dissociation of adsorbed N2H4 into adsorbed NH2NH and H on CH2CHCHCH2-precovered Mo(110) (1.8 CH2CHCHCH2 per nm²), surface cell area 1.12 nm² | rev-vdW-DF2 (remark: this method missed its lab check on clean surfaces' barriers; the layer has a lower arrangement that the search missed) | forward activation barrier from the adsorbed reactant: 0.49 eV | reverse barrier referenced to the products adsorbed separately: 1.86 eV | ΔΔE_TS (covered − clean, each vs. gas phase): 0.25 eV
the reaction Rh(C2H4)2* → Rh(C2H4)* + C2H4* on Rh(100) | optB88-vdW//rev-vdW-DF2 (remark: the same calculation in rev-vdW-DF2 missed its lab check) | forward activation barrier from the adsorbed reactant: 0.21 eV